DFT (r2SCAN) run on Mg32Rh31BeSi32 [Cm], no spin finished: density = 5.52 g/cm3, E_coh per atom = 4.65 eV per atom, electronic DOS g(E_F) = 0.343 per eV per atom
r²SCAN+rVV10 run on Sn3Sb4 [R-3m] finished: formation energy per atom = 0.00 eV per atom
DFT (r2SCAN) run on Ba2Ru7O18 [P-1] finished: K_0 = 134 GPa
DFT (r2SCAN) run on Cr47C48Sb [P-62m] finished: formation energy per atom = 0.15 eV per atom
r²SCAN+rVV10 run on Pb8Sn7RuTe16 [Cm] finished: rigidity modulus = 21 GPa, elastic modulus (E) = 52 GPa
r²SCAN+rVV10 run on GdCoAl5 [Cmcm] finished: volume = 18.5 Å³ per atom
DFT (r2SCAN) run on LuYO3 [P63/mmc] finished: elongation of the Wulff polyhedron = 1.43, flatness of the Wulff construction = 1, largest {hkl} Wulff area fraction = 53 %, Wulff-averaged surface energy = 1.27 J m-2, 5 nm particle formation energy = -3.640 eV per atom, sphericity of the Wulff shape = 0.923
DFT (r2SCAN) run on MnPt5As [P4/mmm], neutral vacancy on the Mn sublattice (VMn) finished: vacancy-induced Δμ_tot = -4.98 μB
DFT (r2SCAN) run on Pd15TiSe32 [P1] finished: density = 6.88 g/cm3, energy relative to competing phases = 44 meV atom⁻¹, E_coh per atom = 3.41 eV per atom, electronic DOS g(E_F) = 0.18 per eV per atom
DFT (r2SCAN) run on Zr7TiV16O56 [R-3] finished: rigidity modulus = 32 GPa, elastic modulus (E) = 68 GPa
DFT (r2SCAN) run on Na2CdCl4 [Pbam] finished: total magnetic moment per atom = 0.00 μB/atom
DFT (r2SCAN) run on Th4Pd15Tl(311) surface [P4/m], slab: large finished: energy of hydrogen adsorption with the regularized-restored SCAN (r²SCAN) functional = -0.698 eV, ΔE_CO* (r2SCAN) = -1.66 eV, E_ads(H) − E_ads(CO) (r²SCAN) = 0.96 eV